interfacial In in the Cu(111)/TaN(111) coincidence cell (rocksalt TaN terminated by Ta), most favorable segregation site, 1 solute per 0.72 nm², supercell with 13:9 surface cells, rotation angle 13.9°, in-plane strains in TaN of -2.3% and -2.3% / DFT-r2SCAN (remark: an idealized interface, with no sites tried inside the TaN; the partner has distorted) / distance from the In solute to the nearest Cu atom 2.62 Å / In solute charge from Bader analysis 0.39 e / V_Vor(In solute) 12.9 Å^3